Be₂Ge₂PSb₂As (space group P1, triclinic); PBEsol; Voigt–Reuss–Hill shear modulus 46.72 GPa; VRH Young's modulus 114.2 GPa; maximum phonon frequency at Γ (simulation cell) 587.9 cm-1; E_mix (ref. Be₂Ge₂PAs₃ and Be₂Ge₂PSb₃, both C2) 3.863 meV/atom; VRH Poisson's ratio 0.223; speed of sound (longitudinal, polycrystalline) 5.139 km/s
Bi7SbP6Se2 (space group Cm); PET-OMat-S (machine-learned potential); Voigt–Reuss–Hill shear modulus 17.18 GPa; VRH Young's modulus 45.01 GPa; maximum phonon frequency at Γ (simulation cell) 259.3 cm-1; E_mix (ref. Bi₄P₃Se and Sb₄P₃Se, both Pm) 1.086 meV/atom; VRH Poisson's ratio 0.310; speed of sound (longitudinal, polycrystalline) 2.904 km/s
Sc₃YSb₃Te (space group Amm2, orthorhombic); PET-OMat-S (machine-learned potential); Voigt–Reuss–Hill shear modulus 32.79 GPa; VRH Young's modulus 83.75 GPa; maximum phonon frequency at Γ (simulation cell) 215.1 cm-1; E_mix (ref. Sc₄Sb₃Te and Y₄Sb₃Te, both Cmmm) 10.47 meV/atom; VRH Poisson's ratio 0.277; speed of sound (longitudinal, polycrystalline) 4.365 km/s
PbCsIBr₂ (space group Cmc2₁, orthorhombic); PBEsol; Voigt–Reuss–Hill shear modulus 6.38 GPa; VRH Young's modulus 16.95 GPa; maximum phonon frequency at Γ (simulation cell) 138.7 cm-1; E_mix (ref. CsPbI₃ and CsPbBr₃, both Cmcm) 3.551 meV/atom; VRH Poisson's ratio 0.328; speed of sound (longitudinal, polycrystalline) 2.185 km/s
FeMgRb₂H₆ (space group P3̄m1, trigonal); PBEsol; Voigt–Reuss–Hill shear modulus 13.47 GPa; VRH Young's modulus 33.48 GPa; elastic constant C11 37.43 GPa; elastic constant C12 13.10 GPa; elastic constant C13 -1.72 GPa
SrBa₃LiB₃N₆ (space group R3̄m, rhombohedral); PET-OMAD-S (machine-learned potential); Voigt–Reuss–Hill shear modulus 35.56 GPa; VRH Young's modulus 90.83 GPa; maximum phonon frequency at Γ (simulation cell) 1634 cm-1; VRH Poisson's ratio 0.277; speed of sound (longitudinal, polycrystalline) 5.029 km/s; polycrystalline transverse sound velocity 2.792 km/s
Ni6In2SnSb (space group P-6m2); PET-OMat-S (machine-learned potential); Voigt–Reuss–Hill shear modulus 46.26 GPa; VRH Young's modulus 123.2 GPa; elastic constant C11 198.5 GPa; elastic constant C12 130.3 GPa; elastic constant C13 57.78 GPa; elastic constant C33 215.9 GPa
CoHf₃Si₃ (space group C2/m, monoclinic); MACE-MPA-0 (machine-learned potential); Voigt–Reuss–Hill shear modulus 99.63 GPa; VRH Young's modulus 248.0 GPa; VRH Poisson's ratio 0.244